DFT results

| compound | space group | case | theory | remark | energy relative to the Cmcm phase [meV/atom] |
|---|---|---|---|---|---|
| NTe | P-6m2 | - | HSE | doubtful: it includes the strain energy of another functional's geometry | 755.8 |
| YC | P63/mmc | - | RPA@r2SCAN | - | 184.4 |
| BrI | P6$_3$/mmc | - | PET-OMAD-S (machine-learned potential) | doubtful: it includes the strain energy of another functional's geometry | 329.6 |
| Hf2FeSi | Amm2 | - | r²SCAN | doubtful: the cells may be in different spin or electronic states, so their differences needn't come from the stated change | 66.07 |
| CeGa | R$\bar{3}$m | - | r2SCAN+SOC | doubtful: it includes the strain energy of another functional's geometry | 324.6 |
| LaBi$_2$ | Cmce | - | SG4 | doubtful: it includes the strain energy of another functional's geometry | 39.70 |
| InTe$_2$ | P6$_3$/mmc | - | MS-B86bl | doubtful: it includes the strain energy of another functional's geometry | 131.2 |
| VC | P63/mmc | started as NiAs type | HSEsol | doubtful: it includes the strain energy of another functional's geometry | -217.6 |
| SnSe | F-43m | - | r2SCAN+rVV10 | - | 371.4 |
| PbFBr | Cmcm | started as P21/m | LDA | doubtful: it includes the strain energy of another functional's geometry | -0.11 |
| Hf$_3$Fe | Pnma | - | LAK | doubtful: it includes the strain energy of another functional's geometry | 38.38 |
| TiCoCu | P4/nmm | - | r²SCAN | doubtful: it includes the strain energy of another functional's geometry | 3.63 |
| LuCo | Pm-3m | - | SCAN | doubtful: it includes the strain energy of another functional's geometry | -144.2 |
| LaZn2In | Fm-3m | - | r²SCAN | - | 98.85 |
| CePt | Pm$\bar{3}$m | - | LDA | doubtful: it includes the strain energy of another functional's geometry | 124.0 |
| V$_3$C | Pmmn | - | mBEEF | doubtful: it includes the strain energy of another functional's geometry | 47.86 |